DFT results

- Sr2In2Al (C2/m, monoclinic), neutral Sr self-interstitial, 30-atom cell, μi = μi(pure element): r²SCAN+SOC (remark: doubtful: it includes the strain energy of another functional's geometry) E_f 1.43 eV
- Ag2Cu3NiSn2 (Pmm2, orthorhombic), neutral Ni-on-Cu antisite defect (next to 4 Ag, 4 Cu and 4 Sn), 32-atom cell, μi = μi(pure element): PET-OMat-S (machine-learned potential) E_f -0.12 eV
- TiMo5PtAl (Pmm2, orthorhombic), neutral Al-on-Ti antisite defect, 32-atom cell, μi = μi(pure element): r²SCAN+SOC (remark: doubtful: it includes the strain energy of another functional's geometry) E_f 0.56 eV
- Cs4AsI (R-3m, rhombohedral), neutral missing As atom, 24-atom cell, μi = μi(pure element): LDA (remark: doubtful: it includes the strain energy of another functional's geometry) E_f 2.66 eV
- Pt2B (Fddd, orthorhombic), neutral missing Pt atom, 24-atom supercell, B-rich conditions: LAK (remark: doubtful: it includes the strain energy of another functional's geometry) E_f 0.41 eV
- RuPt2Ni2Al5 (P4mm, tetragonal), neutral missing Ni atom (14-fold site), 40-atom cell, μi = μi(pure element): PBEsol E_f 1.35 eV
- ZrNiAuAl (P-6m2, hexagonal), neutral missing Zr atom (8-fold site), 32-atom cell, μi = μi(pure element): PET-OMAD-S (machine-learned potential) E_f 3.21 eV
- SrRhO6I (P312), neutral Rh interstitial, 27-atom cell, from the pure elements: r²SCAN+rVV10 (remark: doubtful: it includes the strain energy of another functional's geometry) E_f 2.96 eV